Compound	Space group	Theory	⟨mh*⟩ (HSE06) [m_e]
Tl2HgSiSe4	I-42m	HSE06 with spin-orbit coupling where it matters, averaged at 300 K, over all directions	0.67
CuGeAsS	R3m	HSE06 with spin-orbit coupling where it matters, averaged at 300 K, over all directions	0.46